Calculated properties

With HSE03, we obtain for β-CoAl ((111)-plane biaxial strain: +1%) a lowest zone-center optical phonon frequency (negative if imaginary) of 323.0 cm-1.

With hybrid DFT (HSE06), we obtain for Rb2VCl3F [Immm, #71] (+2.4% uniaxial strain parallel to [001]) (remark: not the ground state) a lowest zone-center optical phonon frequency (negative if imaginary) of 47.73 cm-1.

With hybrid DFT (HSE06), we obtain for ScVN2 [R-3m, #166] (lattice fixed to that of ScTiN2) a lowest zone-center optical phonon frequency (negative if imaginary) of 181.3 cm-1.

With PET-MAD-S 1.6 (machine-learned potential), we obtain for Ag2HfCl6 [R-3, #148] a lowest zone-center optical phonon frequency (negative if imaginary) of 38.56 cm-1.

Calculations on double perovskite Ba2YSbO6 with DFT-PBEsol yield a lowest zone-center optical phonon frequency (negative if imaginary) of -62.63 cm-1, a one-third of the trace of the high-frequency dielectric tensor of 4.338, a static refractive index n(0) averaged over directions of 2.083 and a refractive index difference n_e − n_o of 0.000.

With DFT-PBEsol, we obtain for Li2MgHgF6 [R3, #146] (+2% uniaxial strain parallel to [0001]) a lowest zone-center optical phonon frequency (negative if imaginary) of 97.46 cm-1, a one-third of the trace of the high-frequency dielectric tensor of 2.540, a static refractive index n(0) averaged over directions of 1.594 and a refractive index difference n_e − n_o of -0.010.

Calculations on In3Al2As3Sb2 [R3m] with PET-OMat-S (machine-learned potential) yield a lowest zone-center optical phonon frequency (negative if imaginary) of 28.03 cm-1.

With r2SCAN+D3(BJ), we obtain for HfPt3S8 [P-3m1] (-1.5% biaxial strain in the (0001) plane) a lowest zone-center optical phonon frequency (negative if imaginary) of 20.95 cm-1.

With BEEF-vdW, we obtain for Fe2CoSn [F-43m, #216] a lowest zone-center optical phonon frequency (negative if imaginary) of 173.2 cm-1.

Calculations on Ti2InAl [P4/mmm, #123] with DFT-PBEsol yield a lowest zone-center optical phonon frequency (negative if imaginary) of 116.2 cm-1, a phonon-limited basal-plane resistivity at 300 K of 15.24 μΩ·cm, a c-axis electron-phonon resistivity at 300 K of 80.36 μΩ·cm, a λ_e-ph of 0.322 and an electronic MFP λ_e (T = 300 K) of 5.694 nm.

Calculations on SiP [C2/m] (+1.5% uniaxial strain along [010]) with r2SCAN+D3(BJ) yield a lowest zone-center optical phonon frequency (negative if imaginary) of 98.38 cm-1.

Calculations on ZnCrF6 [R-3, #148] with DFT (r2SCAN) yield a lowest zone-center optical phonon frequency (negative if imaginary) of 125.7 cm-1.